DFT results

## Pd2Y7S2 in Imm2, (010) slab, 22.3 Å film
HSE results
calculated band gap: 0.0 eV

## Sn2ZrSSe5 in Cm, nanosheet, 1 layer
HSE06+D3 results
calculated band gap: 1.2 eV

## WYN3 in C2/c
RS-DDH results
calculated band gap: 3.4 eV

## CuTi4Si4 in C2/m, (010) slab, 7.2 Å film
r²SCAN results
calculated band gap: 0.0 eV

## ZnKSb in P-6m2, (11-20) slab, 11.2 Å film
HSEsol results
calculated band gap: 1.2 eV

## Sn6V6La in P6/mmm
HSE results
calculated band gap: 0.0 eV

## MgBaO2 in P4/nmm, (100) slab, 11.8 Å film
PBEsol+D3 results
calculated band gap: 2.8 eV

## ZrAuZn2 in F-43m, (110) surface, 6.8 Å film
HSE results
calculated band gap: 0.0 eV

## Y2Rh2Zn in C2/c, (010) surface, 10.6 Å film
HSE results
calculated band gap: 0.0 eV

## Pt4V in I4/m, (110) slab, 13.0 Å film
HSE results
calculated band gap: 0.0 eV

## SiGe in P4_122, (001) slab, 12.5 Å film, hydrogen-capped
HSE results
calculated band gap: 1.7 eV
expt.: Si0.5Ge0.5 (alloy, amorphous): optical gap = 1.43 eV (film, hydrogenated a-Si,Ge:H, about 50 at.% Ge, magnetron sputtered, Tauc plot)

## W3Ta3Si2Ge in P-62m
AM05 results
calculated band gap: 0.0 eV